acid-assisted hydrolytic rupture of the Si–Br bond in Si(SiH3)3–Br (a cluster mimicking halogen-etched silicon) by the H3O⁺ ion in aqueous media, 6 further explicit waters, etchant at 1 mol/L, associative path by ωB97M-V/C-PCM//B3LYP-D4 (remark: this method missed its lab check; probably too high, as the hydronium must stay beside the bond) => ΔG(separated reactants → reactant complex) at 25 °C 38.2 kJ/mol, Gibbs activation energy ΔG‡ of TS1 measured from the separate reactants (2 H transfers with formation of the Si-O bond, 25 °C) 43.3 kJ/mol, relative Gibbs energy of the intermediate adduct (25 °C, separated reactants taken as zero) 38.1 kJ/mol, Gibbs free energy ΔG at 25 °C of the second transition state, in which the Si–Br bond breaks and H is transferred, referenced to infinitely separated reactants 50.7 kJ/mol, Gibbs free energy change from the separated reactants to the product complex at 25 °C 34.3 kJ/mol
oxidative attack of H2O2 on the Si–Ge bond of the Si(GeH3)(OH)2–GeH3 cluster model of SiGe in water, 6 further explicit waters, etchant at 1 mol/L, multistep oxidation by PBE0-D3(BJ)/SMD//B3LYP-D4 (remark: this method missed its lab check) => ΔG(separated reactants → reactant complex) at 25 °C 7.2 kJ/mol, free energy of TS1 (Si–O formation with H transfer) relative to the isolated reactants at 25 °C 67.5 kJ/mol, relative Gibbs energy of the intermediate adduct (25 °C, separated reactants taken as zero) 57.4 kJ/mol, free energy of the second TS referenced to infinitely separated reactants (Ge–O forms, Si–Ge breaks, O–O breaks, 2 H transfers) at 25 °C 66.1 kJ/mol, Gibbs free energy change from the separated reactants to the product complex at 25 °C -439.3 kJ/mol
Si–O bond hydrolysis of Si(OH)3-OH in water, no further explicit waters, etchant at 1 mol/L, associative path by PBE0-D3(BJ)/SMD//B3LYP-D4 (remark: this method missed its lab check) => ΔG(separated reactants → reactant complex) at 25 °C 3.7 kJ/mol, first transition-state free energy referenced to the reactants at infinite separation (silicon–oxygen bond formation, 25 °C) 108.5 kJ/mol, relative Gibbs energy of the intermediate adduct (25 °C, separated reactants taken as zero) 103.9 kJ/mol, Gibbs free energy ΔG at 25 °C of the second transition state, in which the Si–O bond breaks and H is transferred, referenced to infinitely separated reactants 135.9 kJ/mol, Gibbs free energy change from the separated reactants to the product complex at 25 °C 5.0 kJ/mol
Sc-O bond breaking by HF2⁻(aq) in Sc2O3 modeled as a Sc(OH)2(H2O)-OSc(OH)2(H2O) cluster, 3 further explicit waters, etchant at 1 mol/L, a path on which the metal first binds the new group by ωB97M-V/SMD//B3LYP-D4 (remark: this method missed its lab check; includes the metal's uptake of water; the metal may hold too few waters; forms with a further bridge, which can be much lower, were left out) => ΔG(separated reactants → reactant complex) at 25 °C -80.6 kJ/mol, first transition-state free energy referenced to the reactants at infinite separation (scandium–fluorine bond formation, 25 °C) -53.4 kJ/mol, ΔG(separated reactants → transition state 2) for forming the Sc–F bond at 25 °C -86.3 kJ/mol, ΔG‡ for Sc-O bond cleavage via TS3 measured from the separated reactants at 25 °C -95.6 kJ/mol
aqueous cleavage of the Si-B bond of SiH2(OH)-BH3⁻ (a cluster model of boron-doped silicon) by OH⁻ with N(CH3)4⁺, 3 further explicit waters, etchant at 1 mol/L, its parts already together, direct path with no adduct by r2SCAN-D4/SMD//B3LYP-D4 (remark: this method missed its lab check) => ΔG(separated reactants → reactant complex) at 25 °C 2.7 kJ/mol, G_rel of the first TS (H transfer) at 25 °C, referenced to the free reactants 121.8 kJ/mol, relative Gibbs energy of the intermediate (bond unbroken, 25 °C, separated reactants = 0) 54.9 kJ/mol, Gibbs energy of the second transition state relative to the separated reactants (Si-O forms, Si-B breaks and 2 H transfers, 25 °C) 104.8 kJ/mol, Gibbs free energy change from the separated reactants to the product complex at 25 °C -108.7 kJ/mol
aqueous cleavage of the Si-Sb bond of SiH2(OH)-SbH2 (a cluster model of antimony-doped silicon) by F⁻ with NH4⁺, 3 further explicit waters, etchant at 1 mol/L, its parts already together, associative path by ωB97M-V/C-PCM//B3LYP-D4 (remark: this method missed its lab check) => ΔG(separated reactants → reactant complex) at 25 °C 25.3 kJ/mol, relative free energy ΔG of the adduct IM1 at 25 °C (separated reactants taken as zero) 13.0 kJ/mol, relative Gibbs energy ΔG of INT2 (bond cleaved, incoming group bound to the central atom, 25 °C, separated reactants as zero) -5.0 kJ/mol, Gibbs free energy of TS3 (H transfer) relative to the separated reactants at 25 °C 13.5 kJ/mol, Gibbs free energy change from the separated reactants to the product complex at 25 °C -47.3 kJ/mol
aqueous oxidation of the Si-As bond of SiH2(OH)-AsH2 (a cluster model of arsenic-doped silicon) by H2O2 with F⁻, 3 further explicit waters, etchant at 1 mol/L, its parts already together, multistep oxidation by ωB97M-V/C-PCM//B3LYP-D4 (remark: this method missed its lab check) => ΔG(separated reactants → reactant complex) at 25 °C 14.0 kJ/mol, first transition-state free energy referenced to the reactants at infinite separation (silicon–fluorine bond formation, 25 °C) 40.0 kJ/mol, relative free energy ΔG of the adduct IM1 at 25 °C (separated reactants taken as zero) 12.5 kJ/mol, G(TS2) − G(separated reactants) for the Si–As bond-breaking step at 25 °C 9.6 kJ/mol, relative Gibbs energy ΔG of INT2 (bond cleaved, incoming group bound to the central atom, 25 °C, separated reactants as zero) -0.9 kJ/mol, Gibbs energy of the third transition state relative to the separated reactants (As-O forms, O-O breaks and 2 H transfers, 25 °C) 57.7 kJ/mol
Si(SiH3)3-Cl + OH⁻ (Si-Cl cleavage in water, cluster model of halogen-etched Si), 1 further explicit water, etchant at 1 mol/L, direct path with no adduct by LC-ωPBE-D3(BJ)/SMD//B3LYP-D4 (remark: this method missed its lab check; with so few waters the separated reactants lie too high, so the etchant seems too reactive) => ΔG(separated reactants → reactant complex) at 25 °C 31.9 kJ/mol, Gibbs free energy change from the separated reactants to the product complex at 25 °C -97.3 kJ/mol
cleavage of the Zr-O bond in Zr(OSiH3)2(OH)-OSiH3 (a model cluster for Zr silicate) by aqueous HCl, 3 further explicit waters, etchant at 1 mol/L, its parts already together, a path on which the metal first binds the new group by ωB97M-V/C-PCM//B3LYP-D4 (remark: this method missed its lab check; includes the metal's uptake of water; the metal may hold too few waters; forms with a further bridge, which can be much lower, were left out) => ΔG(separated reactants → reactant complex) at 25 °C -87.3 kJ/mol, first transition-state free energy referenced to the reactants at infinite separation (zirconium–chlorine bond formation, 25 °C) -58.4 kJ/mol, G(first intermediate) − G(separated reactants) at 25 °C (intermediate with the bond intact and a new non-water group on the metal) -95.9 kJ/mol, Gibbs free energy of TS2 (3 H transfers) relative to the separated reactants at 25 °C -33.0 kJ/mol, ΔG(separated reactants → Int2) at 25 °C, with the bond still intact and a new ligand other than water on the metal -62.6 kJ/mol, ΔG‡ for Zr-O bond cleavage via TS3 measured from the separated reactants at 25 °C -41.6 kJ/mol
cleavage of the W–O bond by aqueous F⁻ in the WO2(OH)-OWO2OH cluster model of WO3, 4 further explicit waters, etchant at 1 mol/L, a path on which the metal first binds the new group by ωB97M-V/SMD//B3LYP-D4 (remark: this method missed its lab check; includes the metal's uptake of water; the metal may hold too few waters; forms with a further bridge, which can be much lower, were left out) => ΔG(separated reactants → reactant complex) at 25 °C -61.0 kJ/mol, free energy of TS1 (W–F formation with H transfer) relative to the isolated reactants at 25 °C -41.6 kJ/mol, G(first intermediate) − G(separated reactants) at 25 °C (intermediate with the bond intact and a new non-water group on the metal) -93.4 kJ/mol, Gibbs free energy of the second transition state (H transfer) relative to the separated reactants at 25 °C -51.1 kJ/mol, ΔG(separated reactants → Int2) at 25 °C, with the bond still intact and a new ligand other than water on the metal -74.5 kJ/mol, ΔG‡ for W-O bond cleavage via TS3 measured from the separated reactants at 25 °C -55.6 kJ/mol
aqueous reaction of HF with MoO2(OH)-NHMoO2OH (a model cluster for the oxidised surface of molybdenum nitride) that breaks the Mo–N bond, 3 further explicit waters, etchant at 1 mol/L, a path on which the metal first binds the new group by LC-ωPBE-D3(BJ)/SMD//B3LYP-D4 (remark: this method missed its lab check; includes the metal's uptake of water; the metal may hold too few waters; forms with a further bridge, which can be much lower, were left out) => ΔG(separated reactants → reactant complex) at 25 °C -6.4 kJ/mol, free energy of TS1 (Mo–F formation with H transfer) relative to the isolated reactants at 25 °C -0.5 kJ/mol, G(intermediate) − G(separated reactants) at 25 °C (bond intact, new non-aqua ligand on the metal) -44.6 kJ/mol, G(TS2) − G(separated reactants) for the Mo–N bond-breaking step at 25 °C -20.7 kJ/mol, Gibbs free energy change from the separated reactants to the product complex at 25 °C -95.2 kJ/mol
aqueous Si(OSiH3)3-NHSiH3 + H3PO4 + H3O⁺ reaction (Si–N cleavage, silicon oxynitride cluster model), 3 further explicit waters, etchant at 1 mol/L, its parts already together, associative path by r2SCAN-D4/SMD//B3LYP-D4 (remark: this method missed its lab check) => ΔG(separated reactants → reactant complex) at 25 °C 36.6 kJ/mol, first transition-state free energy referenced to the reactants at infinite separation (silicon–oxygen bond formation, 25 °C) 46.3 kJ/mol, relative Gibbs energy of the intermediate adduct (25 °C, separated reactants taken as zero) 15.2 kJ/mol, G(TS2) − G(separated reactants) for the Si–N bond-breaking step at 25 °C 26.7 kJ/mol, Gibbs free energy change from the separated reactants to the product complex at 25 °C -36.0 kJ/mol